rev-vdW-DF2 predicts that Ti(CH3CH(CH3)O)3(CH3C(CH3)O) adsorbed on Si/Ti-terminated Ti5Si3(0001) (remark: the program warned about an electronic state) has a Ti-C bond length of the adsorbed species of 2.13 Å.